{"compound": "Ir2MgRhY3Zn2", "space_group": "Amm2", "method": "DFT (r2SCAN)", "average net Bader charge per Y atom [e]": 1.67, "average net Bader charge per Mg atom [e]": 1.47, "average net Bader charge per Rh atom [e]": -1.85, "average net Bader charge per Ir atom [e]": -2.23, "average net Bader charge per Zn atom [e]": -0.09}
{"compound": "Ir2La4Rh", "space_group": "C2/m", "method": "DFT (r2SCAN)", "unscreened plasma energy of the conduction electrons [eV]": 3.47, "smallest principal value of unscreened ħω_p [eV]": 3.28, "lowest volume plasmon energy E_p [eV]": 11.02, "solar absorptance α_s (opaque) [%]": 50, "VLT (10 nm film) [%]": 30, "hyperbolic bandwidth [eV]": 0.00}
{"compound": "Cl3HPu2", "space_group": "C2/m", "method": "DFT (r2SCAN)", "absolute local spin moment on Pu including SOC [μ_B]": 4.69, "net μ_spin (SOC) [μB per formula unit]": 11.71}
{"compound": "HfZr3Sn2N2", "space_group": "P3m1", "method": "DFT (r2SCAN)", "elastic tensor component C11 [GPa]": 237, "elastic tensor component C12 [GPa]": 84.8, "elastic tensor component C13 [GPa]": 115, "elastic tensor component C33 [GPa]": 261, "elastic tensor component C44 [GPa]": 93.6, "elastic tensor component C14 [GPa]": 0.1}